Calculated properties

substitutional Cu at the In site with added H near the interface between amorphous Al2O3 and bixbyite In2O3(001), 3.7 Å into the bixbyite In2O3 from interface 1 by r²SCAN (remark: one site in one model; the same calculation in HSE06 missed its lab check) -> transition level above valence band of bixbyite In2O3 (+1/0) 0.79 eV